Calculated properties

compound; space group; functional; result; expt.
γ-In2Se3; -; HSE06@PBE; calculated band gap 1.82 eV; band gap 1.81 eV (γ)
SnBaO2; R3m, rhombohedral; SevenNet-0 (machine-learned potential); "second-order elastic constant C11 64.12 GPa; second-order elastic constant C12 63.09 GPa; second-order elastic constant C13 31.80 GPa; second-order elastic constant C33 59.20 GPa; second-order elastic constant C44 19.90 GPa"; -